Calculated properties

Q: What does DFT (PBEsol) give for SrCaY2O8 in Cm?
A: The V/N is 13.9 Å^3/atom.

Task: estimate the DFT (PBEsol) result for Ca3Mg2Cu2P4 in P-3m1.
Answer: Voigt–Reuss–Hill shear modulus 49.86 GPa, Young's modulus E in the Hill approximation 121.0 GPa, elastic stiffness coefficient c11 158.4 GPa, elastic stiffness coefficient c12 47.58 GPa and elastic stiffness coefficient c13 34.58 GPa

Task: estimate the hybrid DFT (HSE06) result for Nb3Zn2 in I4/mmm.
Answer: density of states N(E) averaged over approximately EF ± 0.2 eV 0.604 states/eV per atom

Task: estimate the DFT (r2SCAN) result for CoNi3 in Pmmn.
Answer: V/N 10.6 Å^3/atom

Task: estimate the DFT (PBEsol) result for Ga2Al4As5P in P3m1.
Answer: strong-absorption onset (α = 10 μm⁻¹) 2.466 eV, optical reflectance for 589 nm light 35.14 %, refractive index at a wavelength of 589 nm 3.901, k (589 nm) 0.198, refractive index at a wavelength of 193 nm 1.101 and k (193 nm) 2.620

Task: estimate the DFT (r2SCAN) result for Fe4Ni2InGa in P-4m2.
Answer: V/N 12.6 Å^3/atom

Task: estimate the SG4 result for indium sesquiselenide in R-3m (at 2 GPa) (remark: doubtful).
Answer: density of states N(E) averaged over approximately EF ± 0.2 eV 0.773 states/eV per atom

Q: What does MS1 give for NdCN2F in Cmcm?
A: The harmonic mean of the directional hole effective masses is 0.799 m₀ and the maximum local spin moment is 2.579 μ_B.